First-principles data

[r2SCAN] ZrNiBC [P4/nmm, No. 129]: unscreened plasma frequency = 4.63 eV, r.m.s. Fermi speed = 4.26 ×10⁵ m/s, product of resistivity and mean free path = 10.7 ×10⁻¹⁶ Ω m², smallest intraband plasma frequency = 4.09 eV, maximum Drude plasma frequency = 5.55 eV, resistivity × MFP along the best axis = 8.18 ×10⁻¹⁶ Ω m²
[r2SCAN] La-Ni-Zn compound LaNi₂Zn₂ [I4/mmm, No. 139]: unscreened plasma frequency = 4.93 eV, r.m.s. Fermi speed = 5.36 ×10⁵ m/s, product of resistivity and mean free path = 11.4 ×10⁻¹⁶ Ω m², smallest intraband plasma frequency = 3.93 eV, maximum Drude plasma frequency = 5.36 eV, resistivity × MFP along the best axis = 9.67 ×10⁻¹⁶ Ω m²
[r2SCAN] Zr₂TiZnN (zirconium titanium zinc nitride) [P4/mmm, No. 123]: unscreened plasma frequency = 3.01 eV, r.m.s. Fermi speed = 3.80 ×10⁵ m/s, product of resistivity and mean free path = 21.7 ×10⁻¹⁶ Ω m², smallest intraband plasma frequency = 3.00 eV, maximum Drude plasma frequency = 3.02 eV, resistivity × MFP along the best axis = 20.7 ×10⁻¹⁶ Ω m²
[r2SCAN] Ti₃RhC (titanium rhodium carbide) [Imma, No. 74]: unscreened plasma frequency = 3.32 eV, r.m.s. Fermi speed = 2.97 ×10⁵ m/s, product of resistivity and mean free path = 13.8 ×10⁻¹⁶ Ω m², smallest intraband plasma frequency = 3.19 eV, maximum Drude plasma frequency = 3.48 eV, resistivity × MFP along the best axis = 12.8 ×10⁻¹⁶ Ω m²
[r2SCAN] Mg-Pd-Al compound MgPd₃Al₃ [R-3m, No. 166]: unscreened plasma frequency = 7.22 eV, r.m.s. Fermi speed = 9.10 ×10⁵ m/s, product of resistivity and mean free path = 9.00 ×10⁻¹⁶ Ω m², smallest intraband plasma frequency = 7.22 eV, maximum Drude plasma frequency = 7.23 eV, resistivity × MFP along the best axis = 8.73 ×10⁻¹⁶ Ω m²
[r2SCAN] Ti-Pt-Zn compound Ti₃Pt₂Zn [Pmma, No. 51]: unscreened plasma frequency = 2.74 eV, r.m.s. Fermi speed = 3.26 ×10⁵ m/s, product of resistivity and mean free path = 23.6 ×10⁻¹⁶ Ω m², smallest intraband plasma frequency = 2.12 eV, maximum Drude plasma frequency = 3.52 eV, resistivity × MFP along the best axis = 15.0 ×10⁻¹⁶ Ω m²
[r2SCAN] Sc₂Rh₅SnGe₂ (scandium rhodium tin germanide) [P4/mbm, No. 127]: unscreened plasma frequency = 3.80 eV, r.m.s. Fermi speed = 4.58 ×10⁵ m/s, product of resistivity and mean free path = 18.7 ×10⁻¹⁶ Ω m², smallest intraband plasma frequency = 1.89 eV, maximum Drude plasma frequency = 6.03 eV, resistivity × MFP along the best axis = 7.87 ×10⁻¹⁶ Ω m²
[r2SCAN] La3Pt4Au2 [C2/m]: unscreened plasma frequency = 3.20 eV, r.m.s. Fermi speed = 4.43 ×10⁵ m/s, product of resistivity and mean free path = 22.9 ×10⁻¹⁶ Ω m², smallest intraband plasma frequency = 2.50 eV, maximum Drude plasma frequency = 3.52 eV, resistivity × MFP along the best axis = 19.0 ×10⁻¹⁶ Ω m²
[r²SCAN+rVV10] Ba-Ag-In-Bi compound Ba₂Ag₃InBi₄ [P-4m2, No. 115]: unscreened plasma frequency = 4.13 eV, r.m.s. Fermi speed = 9.34 ×10⁵ m/s, product of resistivity and mean free path = 28.2 ×10⁻¹⁶ Ω m², smallest intraband plasma frequency = 0.48 eV, maximum Drude plasma frequency = 5.05 eV, resistivity × MFP along the best axis = 19.0 ×10⁻¹⁶ Ω m²
[r2SCAN] La₂Pd₉Sb₃ (lanthanum palladium antimonide) [Cmcm, No. 63]: unscreened plasma frequency = 2.88 eV, r.m.s. Fermi speed = 3.69 ×10⁵ m/s, product of resistivity and mean free path = 23.0 ×10⁻¹⁶ Ω m², smallest intraband plasma frequency = 2.67 eV, maximum Drude plasma frequency = 3.10 eV, resistivity × MFP along the best axis = 20.9 ×10⁻¹⁶ Ω m²
[r2SCAN] Ca₅Ga₂Ge₅ (calcium gallium germanide) [C2/m, No. 12]: unscreened plasma frequency = 2.67 eV, r.m.s. Fermi speed = 4.46 ×10⁵ m/s, product of resistivity and mean free path = 33.9 ×10⁻¹⁶ Ω m², smallest intraband plasma frequency = 1.27 eV, maximum Drude plasma frequency = 3.82 eV, resistivity × MFP along the best axis = 17.1 ×10⁻¹⁶ Ω m²
[r2SCAN] Li2Ba3TaO6 [P-3m1]: unscreened plasma frequency = 1.27 eV, r.m.s. Fermi speed = 2.92 ×10⁵ m/s, product of resistivity and mean free path = 93.7 ×10⁻¹⁶ Ω m², smallest intraband plasma frequency = 0.61 eV, maximum Drude plasma frequency = 1.49 eV, resistivity × MFP along the best axis = 69.4 ×10⁻¹⁶ Ω m²
[r2SCAN] Mo-Rh-Ir compound Mo₃Rh₂Ir₃ [Immm, No. 71]: unscreened plasma frequency = 5.73 eV, r.m.s. Fermi speed = 5.09 ×10⁵ m/s, product of resistivity and mean free path = 8.50 ×10⁻¹⁶ Ω m², smallest intraband plasma frequency = 4.79 eV, maximum Drude plasma frequency = 6.53 eV, resistivity × MFP along the best axis = 6.36 ×10⁻¹⁶ Ω m²
[r²SCAN+rVV10] In-Ga-Bi compound InGaBi [P2₁/m, No. 11]: unscreened plasma frequency = 6.88 eV, r.m.s. Fermi speed = 10.6 ×10⁵ m/s, product of resistivity and mean free path = 11.7 ×10⁻¹⁶ Ω m², smallest intraband plasma frequency = 6.46 eV, maximum Drude plasma frequency = 7.42 eV, resistivity × MFP along the best axis = 10.8 ×10⁻¹⁶ Ω m²
[r2SCAN] Co₆AlSi (cobalt aluminum silicide) [P4/mmm, No. 123]: unscreened plasma frequency = 5.96 eV, r.m.s. Fermi speed = 6.07 ×10⁵ m/s, product of resistivity and mean free path = 10.9 ×10⁻¹⁶ Ω m², smallest intraband plasma frequency = 5.73 eV, maximum Drude plasma frequency = 6.07 eV, resistivity × MFP along the best axis = 10.6 ×10⁻¹⁶ Ω m²
[r2SCAN] LaMg2GaN [Cmcm]: unscreened plasma frequency = 3.89 eV, r.m.s. Fermi speed = 7.37 ×10⁵ m/s, product of resistivity and mean free path = 26.7 ×10⁻¹⁶ Ω m², smallest intraband plasma frequency = 0.94 eV, maximum Drude plasma frequency = 5.28 eV, resistivity × MFP along the best axis = 15.7 ×10⁻¹⁶ Ω m²
[r2SCAN] Sc5Rh2 [Ibam]: unscreened plasma frequency = 2.01 eV, r.m.s. Fermi speed = 1.72 ×10⁵ m/s, product of resistivity and mean free path = 22.7 ×10⁻¹⁶ Ω m², smallest intraband plasma frequency = 1.72 eV, maximum Drude plasma frequency = 2.40 eV, resistivity × MFP along the best axis = 15.8 ×10⁻¹⁶ Ω m²
[r2SCAN] GdYO₂ (gadolinium yttrium oxide) [R-3m, No. 166]: unscreened plasma frequency = 2.39 eV, r.m.s. Fermi speed = 4.24 ×10⁵ m/s, product of resistivity and mean free path = 40.0 ×10⁻¹⁶ Ω m², smallest intraband plasma frequency = 0.58 eV, maximum Drude plasma frequency = 2.90 eV, resistivity × MFP along the best axis = 27.3 ×10⁻¹⁶ Ω m²
[r2SCAN] Cu4Si [I4/m]: unscreened plasma frequency = 7.40 eV, r.m.s. Fermi speed = 9.64 ×10⁵ m/s, product of resistivity and mean free path = 9.09 ×10⁻¹⁶ Ω m², smallest intraband plasma frequency = 7.21 eV, maximum Drude plasma frequency = 7.49 eV, resistivity × MFP along the best axis = 8.98 ×10⁻¹⁶ Ω m²
[r2SCAN] Y₃Ir₂Si (yttrium iridium silicide) [Pnma, No. 62]: unscreened plasma frequency = 2.53 eV, r.m.s. Fermi speed = 2.78 ×10⁵ m/s, product of resistivity and mean free path = 22.8 ×10⁻¹⁶ Ω m², smallest intraband plasma frequency = 1.84 eV, maximum Drude plasma frequency = 3.35 eV, resistivity × MFP along the best axis = 13.5 ×10⁻¹⁶ Ω m²
[r2SCAN] Ni-In-Ga compound Ni₂InGa [P4/mmm, No. 123]: unscreened plasma frequency = 6.54 eV, r.m.s. Fermi speed = 7.35 ×10⁵ m/s, product of resistivity and mean free path = 8.61 ×10⁻¹⁶ Ω m², smallest intraband plasma frequency = 5.94 eV, maximum Drude plasma frequency = 6.82 eV, resistivity × MFP along the best axis = 7.83 ×10⁻¹⁶ Ω m²
[r2SCAN] Mg₂RhSi₂ (magnesium rhodium silicide) [P4/mbm, No. 127]: unscreened plasma frequency = 3.94 eV, r.m.s. Fermi speed = 7.55 ×10⁵ m/s, product of resistivity and mean free path = 24.4 ×10⁻¹⁶ Ω m², smallest intraband plasma frequency = 3.39 eV, maximum Drude plasma frequency = 4.87 eV, resistivity × MFP along the best axis = 16.7 ×10⁻¹⁶ Ω m²
[r2SCAN] Sr2AgSn3 [Pmm2]: unscreened plasma frequency = 2.86 eV, r.m.s. Fermi speed = 5.41 ×10⁵ m/s, product of resistivity and mean free path = 34.6 ×10⁻¹⁶ Ω m², smallest intraband plasma frequency = 2.13 eV, maximum Drude plasma frequency = 3.27 eV, resistivity × MFP along the best axis = 28.0 ×10⁻¹⁶ Ω m²
[r2SCAN] La-Y-Co compound LaY₂Co₂ [C2/c, No. 15]: unscreened plasma frequency = 2.32 eV, r.m.s. Fermi speed = 2.34 ×10⁵ m/s, product of resistivity and mean free path = 23.5 ×10⁻¹⁶ Ω m², smallest intraband plasma frequency = 1.72 eV, maximum Drude plasma frequency = 2.95 eV, resistivity × MFP along the best axis = 15.7 ×10⁻¹⁶ Ω m²
[r2SCAN] La-Mg-Au-Zn compound LaMg₂Au₄Zn [R-3m, No. 166]: unscreened plasma frequency = 5.09 eV, r.m.s. Fermi speed = 6.44 ×10⁵ m/s, product of resistivity and mean free path = 13.6 ×10⁻¹⁶ Ω m², smallest intraband plasma frequency = 3.73 eV, maximum Drude plasma frequency = 5.65 eV, resistivity × MFP along the best axis = 11.3 ×10⁻¹⁶ Ω m²
[r2SCAN] Ti2Se [C2/m]: unscreened plasma frequency = 1.20 eV, r.m.s. Fermi speed = 1.34 ×10⁵ m/s, product of resistivity and mean free path = 49.7 ×10⁻¹⁶ Ω m², smallest intraband plasma frequency = 0.83 eV, maximum Drude plasma frequency = 1.50 eV, resistivity × MFP along the best axis = 34.4 ×10⁻¹⁶ Ω m²
[r2SCAN] La4NS3 [I4/mmm]: unscreened plasma frequency = 4.77 eV, r.m.s. Fermi speed = 6.87 ×10⁵ m/s, product of resistivity and mean free path = 15.5 ×10⁻¹⁶ Ω m², smallest intraband plasma frequency = 4.26 eV, maximum Drude plasma frequency = 5.01 eV, resistivity × MFP along the best axis = 14.1 ×10⁻¹⁶ Ω m²
[r2SCAN] Sr-Rh-Ga compound SrRhGa₆ [P4/mmm, No. 123]: unscreened plasma frequency = 5.36 eV, r.m.s. Fermi speed = 8.07 ×10⁵ m/s, product of resistivity and mean free path = 14.7 ×10⁻¹⁶ Ω m², smallest intraband plasma frequency = 3.97 eV, maximum Drude plasma frequency = 5.93 eV, resistivity × MFP along the best axis = 12.0 ×10⁻¹⁶ Ω m²
[r²SCAN+rVV10] LaIrIn₂Te (lanthanum iridium indium telluride) [P4/mmm, No. 123]: unscreened plasma frequency = 2.62 eV, r.m.s. Fermi speed = 6.31 ×10⁵ m/s, product of resistivity and mean free path = 46.9 ×10⁻¹⁶ Ω m², smallest intraband plasma frequency = 2.31 eV, maximum Drude plasma frequency = 2.77 eV, resistivity × MFP along the best axis = 43.3 ×10⁻¹⁶ Ω m²
[r2SCAN] YNiZnSi2 [I-4m2]: unscreened plasma frequency = 4.26 eV, r.m.s. Fermi speed = 7.08 ×10⁵ m/s, product of resistivity and mean free path = 19.6 ×10⁻¹⁶ Ω m², smallest intraband plasma frequency = 3.79 eV, maximum Drude plasma frequency = 4.47 eV, resistivity × MFP along the best axis = 18.8 ×10⁻¹⁶ Ω m²
[r2SCAN] Fe₅As (iron arsenide) [C2/m, No. 12]: unscreened plasma frequency = 4.54 eV, r.m.s. Fermi speed = 4.14 ×10⁵ m/s, product of resistivity and mean free path = 12.6 ×10⁻¹⁶ Ω m², smallest intraband plasma frequency = 4.05 eV, maximum Drude plasma frequency = 4.80 eV, resistivity × MFP along the best axis = 11.1 ×10⁻¹⁶ Ω m²
[r2SCAN] Ba₂Pd₄AuSb₃ (barium palladium gold antimonide) [P-4m2, No. 115]: unscreened plasma frequency = 4.00 eV, r.m.s. Fermi speed = 5.59 ×10⁵ m/s, product of resistivity and mean free path = 18.1 ×10⁻¹⁶ Ω m², smallest intraband plasma frequency = 2.99 eV, maximum Drude plasma frequency = 4.41 eV, resistivity × MFP along the best axis = 14.7 ×10⁻¹⁶ Ω m²